According to r²SCAN+U, MnSnP<sub>2</sub>O<sub>8</sub> (P2<sub>1</sub>/m) has an occupation n_3d per Mn atom of 5.2, a mean energy of the filled manganese 3d states measured from the valence band edge of -2.18 eV, an occupation n_5s per Sn atom of 0.6, a mean energy of the filled tin 5s states measured from the valence band edge of -9.45 eV, an occupation n_5p per Sn atom of 0.9 and a mean energy of the filled tin 5p states measured from the valence band edge of -6.89 eV. According to r2SCAN, VHf<sub>10</sub>Sb<sub>5</sub> (I422) has an occupation n_5d per Hf atom of 3.2, an occupied Hf 5d band centre relative to E<sub>F</sub> of -1.98 eV, an occupation n_3d per V atom of 3.8, an occupied V 3d band centre relative to E<sub>F</sub> of -1.45 eV, an occupation n_5s per Sb atom of 1.4 and an occupied Sb 5s band centre relative to E<sub>F</sub> of -10.64 eV. According to r2SCAN, GaTl<sub>2</sub>KF<sub>6</sub> (Fm-3m) has an occupation n_4s per Ga atom of 0.4, a mean energy of the filled gallium 4s states measured from the valence band edge of -5.02 eV, an occupation n_4p per Ga atom of 0.6, a mean energy of the filled gallium 4p states measured from the valence band edge of -3.35 eV, an occupation n_2p per F atom of 5.7 and a mean energy of the filled fluorine 2p states measured from the valence band edge of -1.83 eV. According to r2SCAN, TiYKO<sub>4</sub> (Pbcm) has an occupation n_2p per O atom of 5.0 and a mean energy of the filled oxygen 2p states measured from the valence band edge of -1.86 eV. According to r2SCAN, MoPd5Ag2 (I4/mmm) has an occupation n_4d per Mo atom of 5.0, an occupied Mo 4d band centre relative to E<sub>F</sub> of -2.99 eV, an occupation n_4d per Pd atom of 9.3, an occupied Pd 4d band centre relative to E<sub>F</sub> of -3.05 eV, an occupation n_4d per Ag atom of 9.9 and an occupied Ag 4d band centre relative to E<sub>F</sub> of -4.47 eV. According to r2SCAN, ZnFeCr<sub>2</sub>N (P4/mmm) has an occupation n_3d per Cr atom of 5.0, an occupied Cr 3d band centre relative to E<sub>F</sub> of -2.54 eV, an occupation n_3d per Fe atom of 6.7, an occupied Fe 3d band centre relative to E<sub>F</sub> of -2.91 eV, an occupation n_3d per Zn atom of 9.9 and an occupied Zn 3d band centre relative to E<sub>F</sub> of -7.64 eV. According to r²SCAN+rVV10, AlBa<sub>2</sub>NaP<sub>3</sub> (C2/m) has an occupation n_5p per Ba atom of 6.0, a mean energy of the filled barium 5p states measured from the valence band edge of -13.40 eV, an occupation n_3p per Al atom of 1.9, an occupation n_3p per P atom of 4.5 and a mean energy of the filled phosphorus 3p states measured from the valence band edge of -2.22 eV. According to r²SCAN+U, orthorhombic Nd3FeO6 (#36) has an occupation n_5d per Nd atom of 1.2, a mean energy of the filled neodymium 5d states measured from the valence band edge of -2.32 eV, an occupation n_3d per Fe atom of 5.7, a mean energy of the filled iron 3d states measured from the valence band edge of -4.88 eV, an occupation n_2p per O atom of 4.9 and a mean energy of the filled oxygen 2p states measured from the valence band edge of -1.79 eV. At the r²SCAN+rVV10 level, C<sub>22</sub>H<sub>17</sub>N (C2) shows an occupation n_2p per C atom of 2.9, a mean energy of the filled carbon 2p states measured from the valence band edge of -5.15 eV, an occupation n_1s per H atom of 0.7, a mean energy of the filled hydrogen 1s states measured from the valence band edge of -6.37 eV, an occupation n_2p per N atom of 3.2 and a mean energy of the filled nitrogen 2p states measured from the valence band edge of -6.33 eV. At the r2SCAN level, ZnZr<sub>2</sub>Y (P4mm) shows an occupation n_4d per Y atom of 2.3, an occupied Y 4d band centre relative to E<sub>F</sub> of -1.39 eV, an occupation n_4d per Zr atom of 3.1, an occupied Zr 4d band centre relative to E<sub>F</sub> of -1.38 eV, an occupation n_3d per Zn atom of 9.9 and an occupied Zn 3d band centre relative to E<sub>F</sub> of -7.29 eV. According to r2SCAN, Bi<sub>3</sub>Ni<sub>2</sub>Te (C2/m) has an occupation n_3d per Ni atom of 8.9, an occupied Ni 3d band centre relative to E<sub>F</sub> of -1.99 eV, an occupation n_6s per Bi atom of 1.9, an occupied Bi 6s band centre relative to E<sub>F</sub> of -10.97 eV, an occupation n_6p per Bi atom of 3.1 and an occupied Bi 6p band centre relative to E<sub>F</sub> of -3.07 eV. According to r2SCAN, PdAu2Ge4 (P2/m) has an occupation n_4p per Ge atom of 2.6 and an occupied Ge 4p band centre relative to E<sub>F</sub> of -3.68 eV.